Simulation summary

At the RPBE level, a single Nb adatom at a close-packed step of Cu(100) (remark: the same calculation in r2SCAN+rVV10 missed its lab check on metal adatoms; the adatom is metastable, as it's lower once it enters or rearranges the surface; functionals disagree on its spin) shows an adatom binding energy at the foot of the step, relative to the free atom (negative if bound) of -3.916 eV. At the r2SCAN+rVV10//rev-vdW-DF2 level, CF$_3$C(O)CC(CF$_3$)O* dissociation to CF$_2$C(O)CC(CF$_3$)O* + F* at the (100) surface of rhodium (remark: the same calculation in rev-vdW-DF2 missed its lab check) shows an activation barrier relative to the adsorbed reactant of 1.01 eV.